Calculated properties

crystal	space group	method	result
Mn	Cmcm	DFT (r2SCAN)	Vzz(Mn) 1.31 ×10²¹ V/m²; asymmetry parameter η of the Mn EFG tensor 0.56; size of the Mn NMR quadrupolar coupling CQ 10.5 MHz; highest pure quadrupole resonance frequency of manganese 2.99 MHz
Ba1 Ir1 Sn1	P2₁/c	DFT (r2SCAN)	Vzz(Ba) -5.99 ×10²¹ V/m²; asymmetry parameter η of the Ba EFG tensor 0.83; size of the Ba NMR quadrupolar coupling CQ 34.2 MHz; highest pure quadrupole resonance frequency of barium 19.0 MHz; Vzz(Sn) 24.9 ×10²¹ V/m²; asymmetry parameter η of the Sn EFG tensor 0.80
Sc4 Sn3	I4̄3d	DFT (r2SCAN)	Vzz(Sc) 0.07 ×10²¹ V/m²; asymmetry parameter η of the Sc EFG tensor 0.00; size of the Sc NMR quadrupolar coupling CQ 0.389 MHz; highest pure quadrupole resonance frequency of scandium 0.083 MHz; Vzz(Sn) 5.62 ×10²¹ V/m²; asymmetry parameter η of the Sn EFG tensor 0.00
K4 Mn1 Np3 Te8	R3̄m	r2SCAN+rVV10	Vzz(Mn) 0.15 ×10²¹ V/m²; asymmetry parameter η of the Mn EFG tensor 0.00; size of the Mn NMR quadrupolar coupling CQ 1.23 MHz; highest pure quadrupole resonance frequency of manganese 0.369 MHz